Calculated properties

Calculations on α-ferric oxide in No. 167 with HSE03 (remark: doubtful: the run may have ended in a false, metastable or unconverged electronic or spin state) yield a calculated band gap of 2.8 eV. In experiments on it, the band gap is 2.2 eV (hematite, direct).

With DFT-PBE, we obtain for SrAl$_{2}$ZrO$_{6}$ in No. 155 an average electron effective mass of 1.83 m₀.

Calculations on PbHg$_{2}$S$_{2}$Se in No. 156 with DFT-PBE (remark: doubtful: the gap is so narrow that the bands may be inverted) yield an average electron effective mass of 0.09 m₀.

Calculations on a sheet of SnGeRhVS6 with DFT-r2SCAN (remark: doubtful: it includes the strain energy of another functional's geometry) yield a formation energy of -0.5 eV per atom.

With SevenNet-0 (machine-learned potential), we obtain for dinickel germanide (Ni$_{2}$Ge) in No. 194 (under an applied pressure of 6 GPa) an average volume per atom of 11 Å3/atom.

Calculations on VWO$_{5}$ in No. 107 (under an applied pressure of 5 GPa) with DFT-r2SCAN yield an electronic DOS in a window of about ±0.2 eV centered on the Fermi energy of 0.302 states/eV per atom.

With SCAN, we obtain for gallium nitride (GaN) a calculated lowest direct bandgap of 2.227 eV. In the lab, it shows a band gap of 3.39 eV (2H, direct).

Calculations on NaBrF$_{2}$ in No. 166 (using the NaIF$_{2}$ cell parameters) with GW (G0W0@PBE) yield a calculated band gap of 6.8 eV.